Calculated properties

Within CCSD(T)//ωB97X-D3(BJ), the gas-phase dissociative ionization e⁻ + ZrCl3(SMe) → ZrCl3 + SMe⁺ (rearranged) + 2 e⁻ (remark: not checked against measurements) is found to have a thermochemical threshold Eth(0 K) of 11.48 eV.